First-principles data

bare (100)-oriented silicon surface with asymmetric dimers in a primitive (2×2) pattern, surface Si atom (bonded to 3 Si, and to N of the adsorbate; 0.3 Å below the adsorbate-free surface's top heavy atom) beside intact adsorbed SiH3(NMe2), 0.85 nm⁻² coverage
functional: PBEsol ΔSCF on r2SCAN+rVV10 geometries
remark: its lab check passed, but had no case like this; at best metastable, as a reacted form is lower
Si 2p3/2 binding energy (referenced to the vacuum level of the adsorbate-free surface, calibrated to one measured line): 105.01 eV
Si 2p3/2 binding energy shift relative to the substrate peak: 0.67 eV

amorphous SiO$_2$ with a surface fluorine density of 4.1 nm⁻², surface Si atom (bonded to F and 3 O, and to N of the adsorbate; 1.4 Å below the adsorbate-free surface's top heavy atom) beside intact adsorbed pyridine, 0.69 nm⁻² coverage
functional: HSE06 ΔSCF on r2SCAN+rVV10 geometries
remark: its lab check passed, but had no case like this; one small patch, and a learned potential made the glass; the surface is metastable, as it has a lower form
Si 2p3/2 binding energy (referenced to the vacuum level of the adsorbate-free surface, calibrated to one measured line): 109.55 eV
Si 2p3/2 binding energy shift relative to the substrate peak: -0.02 eV